ScInTe2 [R-3m]
functional: r²SCAN+rVV10
B0: 37 GPa

rock-salt ZnO [Fm-3m]
functional: r²SCAN
shear modulus of elasticity: 75 GPa
Young modulus: 198 GPa
lab value: ZnO (P63mc): shear modulus = 45.5 GPa (298 K, isotropic average from single-crystal elastic constants), Young's modulus = 127 GPa (ceramic, 298 K, extrapolated to zero porosity)

Sc22RbC17 [P-1]
functional: r²SCAN
E_form: -0.5 eV/atom

Cd2Be2TeSe3 [C2]
functional: HSE
computed smallest direct gap: 2.47 eV

MoTaSb [P4/nmm]
functional: r²SCAN
volume per atom: 21 Å³ per atom

zinc-blende CuI
functional: an optimally tuned hybrid (PBE-based, with a spin-orbit correction)
computed difference between the minimum direct gap and the fundamental gap with the optimally tuned hybrid functional: 0.00 eV

SbSiAs4Te3 [P-3]
functional: r²SCAN
electronic part of the relative permittivity at the r²SCAN level: 10.93

Be2Co2Zr [C2/m], no spin
functional: r²SCAN
calculated density: 6.52 g/cm^3
cohesive energy Ec: 4.67 eV/atom
D(EF): 0.55 per eV per atom